DFT results

With r2SCAN+U, we obtain for Ba2LuFe3O8 (barium lutetium iron oxide) (P4/mmm, No. 123) a net magnetic moment μ of 0.00 Bohr magnetons per atom.
Calculations on BaAlGeH (P3m1, No. 156) with r2SCANh yield a net magnetic moment μ of 0.00 Bohr magnetons per atom.